Calculated properties

formula  space group  case  method  remark  result
trigonal thallium manganese aluminum fluoride (TlMnAlF6)  P312  point defect O_F, 1 out of 18  DFT-PBEsol  -  net μ_spin per cell 14 μB; maximum local spin moment 4.342 μB
triclinic AgC2N2H4S  P-1  point defect Cd_Ag, 1 out of 6  r²SCAN-L  -  net μ_spin per cell 0.999 μB; maximum local spin moment 0.260 μB
hexagonal calcium cobalt antimonide (CaCo6Sb4)  P-6m2  point defect Ge_Sb (9-fold site), 1 out of 12  DFT-HSE06  doubtful  net μ_spin per cell 22.02 μB; maximum local spin moment 1.579 μB
defect stannite ZnGa2Se4  -  point defect Vac_Ga[0], supercell size: 35 atoms  r²SCAN+D3(BJ)  doubtful: the moment doesn't fit the electron count, so bands are partly filled on this k-mesh  net μ_spin per cell 2.852 μB; maximum local spin moment 0.357 μB
reidite (ZrSiO4)  I4_1/a  point defect Ir_Si, dopant: Ir, 12.5%  DFT-r2SCAN  -  net μ_spin per cell 0.999 μB; maximum local spin moment 0.645 μB
monoclinic silver zinc gallium selenide (AgZn2GaSe4)  Pm  point defect Co_Ga, 1 out of 4  DFT-PBEsol  doubtful: the moment doesn't fit the electron count, so bands are partly filled on this k-mesh  net μ_spin per cell 2.899 μB; maximum local spin moment 2.045 μB
tetragonal ordered Cs0.5Li0.5Cl  P4/nmm  point defect Te_Cl (6-fold site), 1 out of 16  r²SCAN+D4  -  net μ_spin per cell 1 μB; maximum local spin moment 0.516 μB
cubic calcium lanthanum oxide (CaLa2O4)  Fd-3m  point defect Cl_O, 1 out of 16  DFT-r2SCAN  -  net μ_spin per cell 1 μB; maximum local spin moment 0.097 μB
L12 Pd3Sn  Pm-3m  Mg substituting for Sn, 1 in 8  LDA (VWN)  doubtful  net μ_spin per cell 0.000 μB
HfSn3Se8  P-1  P substituting for Se (site 1 of 4), 1 in 16  rVV10  doubtful: the moment doesn't fit the electron count, so bands are partly filled on this k-mesh  net μ_spin per cell 0.663 μB; maximum local spin moment 0.222 μB
Co2GaGe  Fm-3m  neutral Ge vacancy, 32-atom cell  r²SCAN+rVV10  doubtful  net μ_spin per cell 9.656 μB
cubic MgO2  -  point defect Br_O, 1 out of 32  SOGGA  -  net μ_spin per cell 1 μB; maximum local spin moment 0.463 μB
LiBaP  P63/mmc  neutral F interstitial, 24-atom cell  DFT-r2SCAN  doubtful: the moment doesn't fit the electron count, so bands are partly filled on this k-mesh  net μ_spin per cell 0.778 μB; maximum local spin moment 0.200 μB
As2O3  -  point defect Si_As (site 2 of 2) in a sheet, 1 out of 8  DFT-PBEsol  -  net μ_spin per cell 1 μB; maximum local spin moment 0.136 μB
NaLa2FeO6  R-3  Zr substituting for La, 1 in 6  DFT-PBEsol  -  net μ_spin per cell 8 μB; maximum local spin moment 2.086 μB
chalcopyrite ZnSiAs2  I-42d  point defect Ni_Zn, 1 out of 8  DFT-r2SCAN  doubtful: the moment doesn't fit the electron count, so bands are partly filled on this k-mesh  net μ_spin per cell 1.767 μB; maximum local spin moment 0.948 μB
cubic K2MnF6  -  point defect Cs_K, 1 out of 8  r²SCAN+rVV10  -  net μ_spin per cell 12 μB; maximum local spin moment 2.564 μB
zirconium fluoride (ZrF4)  -  point defect Vac_Zr[0] in a sheet, supercell size: 40 atoms  DFT-PBEsol  -  net μ_spin per cell 4 μB; maximum local spin moment 0.491 μB
AuCu3-type UAl3  -  point defect Si_Al, 1 out of 24  DFT-PBEsol  not the ground state; doubtful  net μ_spin per cell 17.21 μB
thortveitite-type Sc2Si2O7  -  point defect Pd_Sc, 1 out of 8  vdW-DF-cx  -  net μ_spin per cell 1 μB; maximum local spin moment 0.585 μB
orthorhombic Ga2TaSbO8  Cmmm  point defect Vac_Ga[0], supercell size: 24 atoms  DFT (LDA)  -  net μ_spin per cell 2.993 μB; maximum local spin moment 0.576 μB
tetragonal Zn2GeSiN4  I-42m  point defect C_N, 1 out of 16  DFT-r2SCAN  doubtful: the k-mesh, or the interpolation on it, may be too coarse  net μ_spin per cell 0.500 μB; maximum local spin moment 0.197 μB
monoclinic zirconium titanium vanadium sulfide (Zr2TiVS8)  P2/m  point defect Se_S (site 4 of 4), 1 out of 16  HSE12  -  net μ_spin per cell 2 μB; maximum local spin moment 1.361 μB
orthorhombic In7N2PAs4  Imm2  point defect Vac_In[0] (site 5 of 7), supercell size: 28 atoms  r²SCANh  doubtful: a missing or small moment may come from starting with too little spin, or none  net μ_spin per cell 0.000 μB; maximum local spin moment 0.000 μB
rhombohedral indium aluminum arsenide (In2Al5As7)  R3m  point defect Pb_In (site 1 of 2), 1 out of 6  r²SCAN+rVV10  doubtful  net μ_spin per cell 0.250 μB; maximum local spin moment 0.043 μB
wolframite-type ZnMoO4  -  point defect Br_O (2-fold site), 1 out of 16  PBEsol+U  -  net μ_spin per cell 0.999 μB; maximum local spin moment 0.940 μB
monoclinic scandium silver tin selenide (ScAgSn2Se4)  P2/m  point defect Mn_Ag, 1 out of 4  DFT-r2SCAN  doubtful: the moment doesn't fit the electron count, so bands are partly filled on this k-mesh  net μ_spin per cell 5.028 μB; maximum local spin moment 4.510 μB
hexagonal Ru2CoCu intermetallic  P-6m2  point defect Ru_Cu[0], supercell size: 36 atoms  DFT-PBEsol  doubtful  net μ_spin per cell 8.349 μB
cubic barium silicide (BaSi2)  P4_332  point defect Al_Si, 1 out of 32  DFT-HSE06  -  net μ_spin per cell 1 μB; maximum local spin moment 0.101 μB
trigonal Ge2Si  P31m  point defect Mn_Si, 1 out of 12  DFT-PBEsol  doubtful  net μ_spin per cell 3 μB
hexagonal K3Bi  P63/mmc  Sn substituting for Bi, 1 in 6  DFT-PBEsol  doubtful: the moment doesn't fit the electron count, so bands are partly filled on this k-mesh  net μ_spin per cell 1.111 μB; maximum local spin moment 0.467 μB
monoclinic AlPSe3  C2/m  point defect Se_P[0], supercell size: 30 atoms  rVV10  -  net μ_spin per cell 1 μB; maximum local spin moment 0.211 μB